Computed values

With r²SCAN, we obtain for Ba2Sr3Pd in Immm, orthorhombic a density of 3.49 g/cm³ and a cohesive energy of 2.48 eV/atom.
With r²SCAN, we obtain for Sc3AsSe2 in Immm, orthorhombic a density of 4.97 g/cm³, an energy above competing phases of 6 meV/atom, a cohesive energy of 5.11 eV/atom and a states at Fermi level of 0.49 per eV per atom.